{"formula": "Ag₂HgSnSe₂Te₂", "sg": "Fmm2", "xc": "DFT (r2SCAN)", "mean atomic volume [Å^3/atom]": 31}